{"formula": "BaSrRhH5", "sg": "P4/nmm", "xc": "r²SCAN", "ρ [g/cm3]": 4.59, "E_compound − E_competing phases [meV atom⁻¹]": 4, "cohesion energy [eV per atom]": 3.27}
{"formula": "hexagonal dinickel germanide", "sg": "#194", "xc": "r²SCAN", "ρ [g/cm3]": 9.14, "E_compound − E_competing phases [meV atom⁻¹]": 33, "cohesion energy [eV per atom]": 4.62, "total density of states (TDOS) at EF [per eV per atom]": 0.60}
{"formula": "K3Hg11", "sg": "Immm", "xc": "r²SCAN", "ρ [g/cm3]": 9.36, "E_compound − E_competing phases [meV atom⁻¹]": 9, "cohesion energy [eV per atom]": 0.78, "total density of states (TDOS) at EF [per eV per atom]": 0.32, "experiment": "density 10.13 g/cm³ (α-La3Al11 type, X-ray density from lattice parameters)"}
{"formula": "trigonal Ca5Sb2Te3Cl10", "sg": "#164", "xc": "r2SCAN+rVV10", "ρ [g/cm3]": 3.39, "E_compound − E_competing phases [meV atom⁻¹]": 28, "cohesion energy [eV per atom]": 3.97}